- D03 W$_{3}$Ta: PET-OMat-S (machine-learned potential) energy of formation -0.1 eV/atom
- MoTa$_{2}$W$_{3}$B$_{2}$P$_{2}$ (Pm, monoclinic): PBEsol energy of formation -0.4 eV/atom
- Y2Sc3InN6 (C2/m): r2SCAN energy of formation -1.7 eV/atom
- Si$_{2}$GeC (Pm, monoclinic): PET-MAD-S 1.6 (machine-learned potential) energy of formation 0.3 eV/atom
- TiSi2-type titanium digermanide: r2SCAN energy of formation -0.4 eV/atom
- MgO (magnesia): PBE+D3 energy of formation -2.8 eV/atom; vs experimental value: formation enthalpy = -601.7 kJ/mol (298 K, coarse-crystalline)
- MgNi4S6 (R-3): MACE-MPA-0 (machine-learned potential) energy of formation -0.4 eV/atom
- Al$_{2}$GaScO$_{6}$ (R3, rhombohedral): PBE energy of formation -2.7 eV/atom